Calculated properties

With SevenNet-0 (machine-learned potential), we obtain for La$_{2}$S$_{2}$Te [P-3m1, no. 164] (lattice parameters set to Nd$_{2}$S$_{2}$Te values) a lowest optical phonon at the zone centre (negative if imaginary) of 68.23 cm⁻¹.
Calculations on Co3NiPt4 [Im-3m] with EAM (force field) yield a lowest optical phonon at the zone centre (negative if imaginary) of 12.42 cm⁻¹.